Simulation summary

With r2SCAN+rVV10, we obtain for the reaction O-[C4H12NSi]* + RuCp2 → O-Ru(C5H5)* + [C4H12NSi]C5H5 (RuCp2 = bis(cyclopentadienyl)ruthenium) at a full inhibitor layer of bis(dimethylamino)dimethylsilane (bound by SiMe2(NMe2)2 + H* → SiC4H12N* + C2H7N; 0.7 per nm²) on methyl-functionalized amorphous SiO2 (model of SiOCH) with 2.8 Si-CH3/nm² and 1.4 OH/nm² (slab cell with a surface area of 1.45 nm²) (remark: not checked against measurements; a higher saddle may lie on the way; one patch of a glass that a learned potential made; the slab may have a lower form) an ETS relative to the separated reactants of 3.00 eV and an activation energy Ea referenced to the adsorbed state of 3.62 eV.